Computed values

gaseous HfCp2(OH)2 (name: bis(cyclopentadienyl)dihydroxohafnium) was studied in binary-encounter-Bethe (BEB) theory on G0W0 levels//ωB97X-D3(BJ) (remark: not checked against measurements), where its electron-impact total ionization cross section (TICS) at 10 eV equals 0.722 Å², its electron-impact total ionization cross section (TICS) at 12 eV equals 2.34 Å², its electron-impact total ionization cross section (TICS) at 15 eV equals 5.87 Å², its electron-impact total ionization cross section (TICS) at 20 eV equals 12.8 Å², its electron-impact total ionization cross section (TICS) at 30 eV equals 22.7 Å² and its electron-impact total ionization cross section (TICS) at 50 eV equals 30.9 Å².
Within binary-encounter-Bethe (BEB) theory on G0W0 levels//ωB97X-D3(BJ), gaseous MoH(CO)5 (name: pentacarbonylhydridomolybdenum) (remark: not checked against measurements) is found to have an electron-impact total ionization cross section (TICS) at 10 eV of 0.672 Å², an electron-impact total ionization cross section (TICS) at 12 eV of 1.64 Å², an electron-impact total ionization cross section (TICS) at 15 eV of 3.04 Å², an electron-impact total ionization cross section (TICS) at 20 eV of 6.78 Å², an electron-impact total ionization cross section (TICS) at 30 eV of 13.3 Å² and an electron-impact total ionization cross section (TICS) at 50 eV of 19.0 Å².
gaseous AsH2(tBu) (name: (tert-butyl)arsine) was studied in binary-encounter-Bethe (BEB) theory on G0W0 levels//ωB97X-D3(BJ) (remark: not checked against measurements), where its electron-impact total ionization cross section (TICS) at 10 eV equals 0.158 Å², its electron-impact total ionization cross section (TICS) at 12 eV equals 0.736 Å², its electron-impact total ionization cross section (TICS) at 15 eV equals 2.65 Å², its electron-impact total ionization cross section (TICS) at 20 eV equals 6.64 Å², its electron-impact total ionization cross section (TICS) at 30 eV equals 12.2 Å² and its electron-impact total ionization cross section (TICS) at 50 eV equals 16.2 Å².
gaseous WClBr4 (name: tetrabromochlorotungsten) was studied in binary-encounter-Bethe (BEB) theory on Hartree-Fock orbitals with an ωB97M-V threshold (remark: not checked against measurements; its ionization threshold is unsure), where its electron-impact total ionization cross section (TICS) at 10 eV equals 0.122 Å², its electron-impact total ionization cross section (TICS) at 12 eV equals 0.785 Å² and its electron-impact total ionization cross section (TICS) at 15 eV equals 3.58 Å².
gaseous SiF3(NH3) (name: amminetrifluorosilicon) was studied in binary-encounter-Bethe (BEB) theory on G0W0 levels//ωB97X-D3(BJ) (remark: not checked against measurements), where its electron-impact total ionization cross section (TICS) at 10 eV equals 0.151 Å², its electron-impact total ionization cross section (TICS) at 12 eV equals 0.331 Å², its electron-impact total ionization cross section (TICS) at 15 eV equals 0.643 Å², its electron-impact total ionization cross section (TICS) at 20 eV equals 2.06 Å², its electron-impact total ionization cross section (TICS) at 30 eV equals 4.95 Å² and its electron-impact total ionization cross section (TICS) at 50 eV equals 7.89 Å².
gaseous CoCl2(SMe2) (name: dichloro(dimethyl sulfide)cobalt) was studied in binary-encounter-Bethe (BEB) theory on Hartree-Fock orbitals with an ωB97M-V threshold (remark: not checked against measurements), where its electron-impact total ionization cross section (TICS) at 10 eV equals 0.0144 Å² and its electron-impact total ionization cross section (TICS) at 12 eV equals 0.330 Å².
gaseous AsMe (name: methylarsenic) was studied in binary-encounter-Bethe (BEB) theory on G0W0 levels//ωB97X-D3(BJ) (remark: not checked against measurements), where its electron-impact total ionization cross section (TICS) at 10 eV equals 0.314 Å², its electron-impact total ionization cross section (TICS) at 12 eV equals 0.990 Å², its electron-impact total ionization cross section (TICS) at 15 eV equals 2.05 Å², its electron-impact total ionization cross section (TICS) at 20 eV equals 3.89 Å², its electron-impact total ionization cross section (TICS) at 30 eV equals 6.20 Å² and its electron-impact total ionization cross section (TICS) at 50 eV equals 7.60 Å².
Within binary-encounter-Bethe (BEB) theory on G0W0 levels//ωB97X-D3(BJ), gaseous PCl4 (name: phosphorus tetrachloride) (remark: not checked against measurements) is found to have an electron-impact total ionization cross section (TICS) at 10 eV of 0.0984 Å², an electron-impact total ionization cross section (TICS) at 12 eV of 0.345 Å², an electron-impact total ionization cross section (TICS) at 15 eV of 2.35 Å², an electron-impact total ionization cross section (TICS) at 20 eV of 6.45 Å², an electron-impact total ionization cross section (TICS) at 30 eV of 12.0 Å² and an electron-impact total ionization cross section (TICS) at 50 eV of 16.2 Å².
Within binary-encounter-Bethe (BEB) theory on G0W0 levels//ωB97X-D3(BJ), gaseous VCl3(OtBu) (name: (tert-butoxo)trichlorovanadium) (remark: not checked against measurements) is found to have an electron-impact total ionization cross section (TICS) at 10 eV of 0.0283 Å², an electron-impact total ionization cross section (TICS) at 12 eV of 0.345 Å², an electron-impact total ionization cross section (TICS) at 15 eV of 3.10 Å², an electron-impact total ionization cross section (TICS) at 20 eV of 9.15 Å², an electron-impact total ionization cross section (TICS) at 30 eV of 17.7 Å² and an electron-impact total ionization cross section (TICS) at 50 eV of 24.7 Å².
Within binary-encounter-Bethe (BEB) theory on G0W0 levels//ωB97X-D3(BJ), gaseous ZrCl3 (name: zirconium trichloride) (remark: not checked against measurements) is found to have an electron-impact total ionization cross section (TICS) at 10 eV of 0.204 Å², an electron-impact total ionization cross section (TICS) at 12 eV of 0.414 Å², an electron-impact total ionization cross section (TICS) at 15 eV of 2.47 Å², an electron-impact total ionization cross section (TICS) at 20 eV of 6.22 Å², an electron-impact total ionization cross section (TICS) at 30 eV of 10.8 Å² and an electron-impact total ionization cross section (TICS) at 50 eV of 14.2 Å².
Within binary-encounter-Bethe (BEB) theory on G0W0 levels//ωB97X-D3(BJ), gaseous MoO2Cl(NMe2) (name: chloro(dimethylamido)dioxomolybdenum) (remark: not checked against measurements) is found to have an electron-impact total ionization cross section (TICS) at 10 eV of 0.00756 Å², an electron-impact total ionization cross section (TICS) at 12 eV of 0.341 Å², an electron-impact total ionization cross section (TICS) at 15 eV of 2.02 Å², an electron-impact total ionization cross section (TICS) at 20 eV of 6.03 Å², an electron-impact total ionization cross section (TICS) at 30 eV of 12.0 Å² and an electron-impact total ionization cross section (TICS) at 50 eV of 17.2 Å².
gaseous PtBr(CO)2 (name: bromodicarbonylplatinum) was studied in binary-encounter-Bethe (BEB) theory on G0W0 levels//ωB97X-D3(BJ) (remark: not checked against measurements), where its electron-impact total ionization cross section (TICS) at 10 eV equals 0.198 Å², its electron-impact total ionization cross section (TICS) at 12 eV equals 1.23 Å², its electron-impact total ionization cross section (TICS) at 15 eV equals 3.34 Å², its electron-impact total ionization cross section (TICS) at 20 eV equals 6.57 Å², its electron-impact total ionization cross section (TICS) at 30 eV equals 11.5 Å² and its electron-impact total ionization cross section (TICS) at 50 eV equals 15.5 Å².